DFT results

a-SiO2 with F at an areal density of 4.1 × 10¹⁴ cm⁻², etch step (*O)2SiF2 + HF(g) + NH3(g) → (*O)SiF3 + *OH + NH3(g) (HF breaking the Si-O back bond, with NH3 as the proton's relay; once the site has reacted with 1 HF), at the Si that starts bonded to F at 1.56, F at 1.57, O at 1.60 and O at 1.60 Å, whose 1.60 Å bond breaks, 1.45 nm² cell by RPBE//r²SCAN+rVV10 (remark: r2SCAN+rVV10 missed its lab check on barriers; one patch of a glass that a learned potential made; one site of one small amorphous model; the surface is metastable, as it has a lower form) -> activation energy from the adsorbed state 0.30 eV, transition-state energy minus the sum of the isolated reactant energies -0.10 eV, activation energy of the reverse reaction starting from the adsorbed products 0.30 eV, effective activation energy E_a,eff (largest rise from any state to any subsequent state, desorption included) 0.30 eV